First-principles data

We ran G0W0+BSE on Rb2MgIBr3 (Immm) (under an applied pressure of 6 GPa) and found that its binding energy of the lowest direct exciton is 0.773 eV, its energy of the lowest bright exciton is 6.013 eV and its refractive index at 589 nm with excitons is 1.871.